First-principles data

[HSE06] Ag2B (Pnnm), at the lattice parameters of Pd2B: density of states N(E) averaged over approximately EF ± 0.4 eV = 0.394 states/eV per atom, highest Gamma-point phonon wavenumber of the calculated cell = 628.5 cm-1
[MS0] Nb6Mn4AgPd (I4/mmm): density of states N(E) averaged over approximately EF ± 0.4 eV = 0.612 states/eV per atom
[LDA (VWN)] BaMg2AuAg (Fmm2): density of states N(E) averaged over approximately EF ± 0.4 eV = 0.528 states/eV per atom
[HSE06] P4Se3O4 (Amm2) (remark: doubtful: it relaxed to a cell whose proportions differ from the given one's by over 8%): density of states N(E) averaged over approximately EF ± 0.4 eV = 0.184 states/eV per atom
[rMS-RPBEl] PdPt3Sn4 (Pm): density of states N(E) averaged over approximately EF ± 0.4 eV = 0.264 states/eV per atom, mixing energy relative to PdSn and PtSn in the Pnma structure = -8.499 meV per atom
[HSE03+SOC] Ti6ZrMoC4 (R3m): density of states N(E) averaged over approximately EF ± 0.4 eV = 0.532 states/eV per atom
[r2SCAN] CaIn4Bi2 (C2/m) (remark: doubtful: this method may have relaxed the cell to another structure than the given one): density of states N(E) averaged over approximately EF ± 0.4 eV = 0.445 states/eV per atom
[r2SCAN] Mg3Hf5Zr (Cm): density of states N(E) averaged over approximately EF ± 0.4 eV = 0.605 states/eV per atom, GH = 53.37 GPa, Young's modulus E in the Hill approximation = 130.9 GPa, highest Gamma-point phonon wavenumber of the calculated cell = 247.7 cm-1, mixing energy relative to MgZr2 and MgHf2 in the R-3m structure = 1.380 meV per atom, Poisson's ratio (Hill) = 0.226
[r²SCAN+rVV10] Zr6Ti4CuAg (I4/mmm): density of states N(E) averaged over approximately EF ± 0.4 eV = 1.070 states/eV per atom
[r2SCAN] HfTaTi4 (C2/m): density of states N(E) averaged over approximately EF ± 0.4 eV = 1.087 states/eV per atom, highest Gamma-point phonon wavenumber of the calculated cell = 278.1 cm-1
[r2SCAN] LaCr2Ge2C (P4/mmm): density of states N(E) averaged over approximately EF ± 0.4 eV = 0.507 states/eV per atom, near-EF spin polarization = 21.37 %, largest atomic spin magnetic moment = 1.904 Bohr magnetons
[rev-vdW-DF2] Hf3NbAl2 (C2/m): density of states N(E) averaged over approximately EF ± 0.4 eV = 0.806 states/eV per atom
[rev-vdW-DF2] MnFe3Au2C2 (Pm): density of states N(E) averaged over approximately EF ± 0.4 eV = 0.722 states/eV per atom, near-EF spin polarization = -54.27 %, largest atomic spin magnetic moment = 2.508 Bohr magnetons
[BEEF-vdW] ZrTaN (P4/nmm): density of states N(E) averaged over approximately EF ± 0.4 eV = 0.463 states/eV per atom
[vdW-DF2] Ti6C3N2 (C2/m): density of states N(E) averaged over approximately EF ± 0.4 eV = 0.403 states/eV per atom
[optB88-vdW] YNi4Ge (Cmmm): density of states N(E) averaged over approximately EF ± 0.4 eV = 0.666 states/eV per atom
[r2SCAN] Lu3Ru2In (P4/mmm): density of states N(E) averaged over approximately EF ± 0.4 eV = 0.449 states/eV per atom, highest Gamma-point phonon wavenumber of the calculated cell = 171.8 cm-1
[sX-LDA] PbTe2 (I4/mcm): density of states N(E) averaged over approximately EF ± 0.4 eV = 0.101 states/eV per atom
[rVV10] HfZrSn2S8 (C2/m): density of states N(E) averaged over approximately EF ± 0.4 eV = 0.169 states/eV per atom, GH = 19.65 GPa, Young's modulus E in the Hill approximation = 50.04 GPa, highest Gamma-point phonon wavenumber of the calculated cell = 317.8 cm-1, mixing energy relative to ZrSnS4 and HfSnS4 in the P2/m structure = 0.172 meV per atom, Poisson's ratio (Hill) = 0.273
[PBEsol] ScInTe2 (C2/m): density of states N(E) averaged over approximately EF ± 0.4 eV = 0.301 states/eV per atom
[optB88-vdW] Sr2Ir2CdSi (P4mm): density of states N(E) averaged over approximately EF ± 0.4 eV = 0.309 states/eV per atom
[PBEsol] ZrB (zirconium monoboride) (Cmcm): density of states N(E) averaged over approximately EF ± 0.4 eV = 0.662 states/eV per atom, highest Gamma-point phonon wavenumber of the calculated cell = 647.8 cm-1
[rVV10] Ta2Te3Se (P-3m1): density of states N(E) averaged over approximately EF ± 0.4 eV = 0.570 states/eV per atom, GH = 22.29 GPa, Young's modulus E in the Hill approximation = 55.41 GPa, elastic modulus C11 = 101.2 GPa, elastic modulus C12 = 20.21 GPa, elastic modulus C13 = 16.44 GPa
[LDA+SOC] Mn3PtAs (P-4m2): density of states N(E) averaged over approximately EF ± 0.4 eV = 0.972 states/eV per atom, largest atomic spin magnetic moment = 2.911 Bohr magnetons, largest orbital moment magnitude on any atom = 0.032 Bohr magnetons
[TASK] Ta8AlGaGe2 (P422), (001) in-plane biaxial strain of +1.2%: density of states N(E) averaged over approximately EF ± 0.4 eV = 0.500 states/eV per atom
[BEEF-vdW] Ca4YScTe6 (C2/m): density of states N(E) averaged over approximately EF ± 0.4 eV = 0.506 states/eV per atom
[LDA] Ti2CuAl9 (P-3m1): density of states N(E) averaged over approximately EF ± 0.4 eV = 0.413 states/eV per atom
[optB88-vdW] HfMoN2 (P312): density of states N(E) averaged over approximately EF ± 0.4 eV = 0.330 states/eV per atom
[rev-vdW-DF2] Sn2ZrSe5Te (Cm): density of states N(E) averaged over approximately EF ± 0.4 eV = 0.321 states/eV per atom
[LDA] 1T-niobium(IV) sulfide: density of states N(E) averaged over approximately EF ± 0.4 eV = 0.538 states/eV per atom
[PBEsol] Hf2TaNbSiGe (C2/c) (remark: doubtful: it relaxed to a cell whose proportions differ from the given one's by over 8%): density of states N(E) averaged over approximately EF ± 0.4 eV = 0.484 states/eV per atom, highest Gamma-point phonon wavenumber of the calculated cell = 363.3 cm-1, mixing energy relative to Hf2TaNbGe2 and Hf2TaNbSi2 in the Immm structure = 0.33 meV per atom
[WC+SOC] W4Nb7Mo (I4/mmm): density of states N(E) averaged over approximately EF ± 0.4 eV = 0.795 states/eV per atom